Calculated properties

rhombohedral UFrF6 [R-3, No. 148] by r2SCAN+U => U–F nearest-neighbor distance 2.08 Å, Fr–F nearest-neighbor distance 3.17 Å
hexagonal Ir3Mn2La [P6/mmm, No. 191] by r²SCAN => Mn–Ir nearest-neighbor distance 2.56 Å, La–Mn nearest-neighbor distance 3.16 Å